crystal & symmetry & case & functional & remark & result \\
\hline
TiV$_3$Mn$_4$B$_4$ & Amm2 & - & DFT-PBEsol & - & average distance between Ti and its 15 nearest neighbours 2.560 Å \\
Sn$_2$SSe & Pmn2$_1$ & (100) slab, 6.2 Å film & DFT-PBEsol & - & ionization potential 4.95 eV \\
WMo$_2$ & Fmmm & (001) slab, 20.0 Å film & DFT (LDA) & - & surface energy σ 3.36 J/m² \\
HgZn$_5$Te$_6$ & Cm & - & DFT-PBEsol & - & computed E$_g$^dir 0.868 eV \\
SiGe$_3$O$_8$ & Immm & B on the Ge site (site 1 of 2), 16.7% B & hybrid DFT (HSE06) & - & computed largest spacing between adjacent energy levels near the Fermi level 3.543 eV; computed HOMO-LUMO gap 0.286 eV; total spin magnetic moment of the cell 0.999 Bohr magnetons; maximum atom-resolved spin moment 0.366 Bohr magnetons \\
H-phase Ti$_2$AlC & - & neutral Al antisite on the C site, 32-atom cell & DFT-PBEsol & - & DOS near E$_F$ (about ±0.4 eV) 0.478 states/eV per atom \\
Mo2NiB2 & Immm & (010) surface, 9.0 Å film & DFT (LDA) & - & DOS near E$_F$ (about ±0.2 eV) 0.470 states/eV per atom \\
ThCo2Sn2 & P4/nmm & - & DFT-PBEsol & - & wavenumber of the lowest-lying optical phonon at the Brillouin zone centre (negative if imaginary) 19.00 cm⁻¹ \\
SrIrP & P2$_1$3 & neutral P vacancy, 24-atom cell & DFT-PBEsol & - & average outward breathing displacement of the defect's nearest neighbours -0.608 Å; largest atomic shift in the host crystal 0.616 Å \\
Ba$_2$CuO$_2$Se & P4/mmm & Cl on the O site, 1 in 8 & WC & doubtful & DOS near E$_F$ (about ±0.4 eV) 0.176 states/eV per atom \\
half-Heusler ScAuSn & F-43m & Bi substituting for Sn, 1 in 8 & DFT-PBEsol & - & ΔE$_{sub}$ 0.91 eV \\
WIrO$_4$ & Cmmm & (010) slab, 10.1 Å film & DFT-PBE & - & DOS near E$_F$ (about ±0.2 eV) 0.439 states/eV per atom \\